DFT results

compound & symmetry & system & functional & remark & result & experiment \\
\hline
m-hafnium oxide & - & Mo at the Hf position (Mo_Hf) & hybrid DFT (HSE06) & less sure for a partly filled d or f shell; the host's gap may be too narrow & trap level E_t − E_v (2+/+) 1.97 eV; trap depth E_c − E_t (2+/+) 3.71 eV; trap level E_t − E_v (+/0) 2.59 eV; trap depth E_c − E_t (+/0) 3.10 eV; trap level E_t − E_v (0/-) 3.96 eV; trap depth E_c − E_t (0/-) 1.72 eV & - \\
4H-silicon carbide & - & Os at the Si position (Os_Si), on the quasi-cubic site of Si, net spin 2 μB at charge +2 and 1 μB at charge +1 & DFT (r2SCAN) & this method missed its lab check & trap level E_t − E_v (2+/+) 0.14 eV; trap depth E_c − E_t (2+/+) 2.47 eV & - \\
Al7BN8 & Cm & Sb at the B position (Sb_B), an ordered alloy & r2SCAN with HSE06 band edges & the host's gap may be too narrow & trap level E_t − E_v (0/2-) 4.17 eV; trap depth E_c − E_t (0/2-) 0.92 eV & - \\
molybdenite (molybdenum disulfide) & P6_3/mmc & Ru at the Mo position (Ru_Mo) & DD-RSH-CAM & less sure for a partly filled d or f shell; a lower state may be missing & trap level E_t − E_v (0/-) 1.16 eV; trap depth E_c − E_t (0/-) 0.31 eV & - \\
diamond cubic silicon & Fd-3m & substitutional Er dopant (Er_Si) & r2SCAN with HSE06 band edges & not converged with the cell's size; a charge may not be stable; this method missed its lab check; 4f levels left out & trap level E_t − E_v (+/0) 0.45 eV; trap depth E_c − E_t (+/0) 0.69 eV; trap level E_t − E_v (0/-) 0.67 eV; trap depth E_c − E_t (0/-) 0.47 eV & Si (Fd-3m): defect level below the conduction band = 170 meV (for Er, donor, Er-related defect, thermal activation energy of photocurrent, junction photocurrent spectroscopy) \\
anatase titanium dioxide & I4_1/amd & Pt at the Ti position (Pt_Ti) & hybrid DFT (HSE06) & spin-orbit coupling matters here, and is left out; less sure for a partly filled d or f shell; a charge may not be stable; the host's gap is unsure & trap level E_t − E_v (3+/2+) 0.72 eV; trap depth E_c − E_t (3+/2+) 2.97 eV; trap level E_t − E_v (2+/+) 1.05 eV; trap depth E_c − E_t (2+/+) 2.63 eV; trap level E_t − E_v (+/0) 1.13 eV; trap depth E_c − E_t (+/0) 2.55 eV & - \\
As on Se's site in free-standing monolayer 2H-MoSe2 & - & - & r2SCAN+rVV10 + SOC & a carrier spreads over the cell; such values missed their lab check & trap level E_t − E_v (0/-) 0.39 eV; trap depth E_c − E_t (0/-) 1.07 eV; (0/-1) transition level referenced to vacuum -5.09 eV & - \\
wurtzite AlN & P63mc & B on N's site & r2SCAN with HSE06 band edges & the host's gap may be too narrow & trap level E_t − E_v (+/0) 2.11 eV; trap depth E_c − E_t (+/0) 3.49 eV; trap level E_t − E_v (0/-) 2.99 eV; trap depth E_c − E_t (0/-) 2.61 eV; trap level E_t − E_v (-/2-) 3.81 eV; trap depth E_c − E_t (-/2-) 1.79 eV & - \\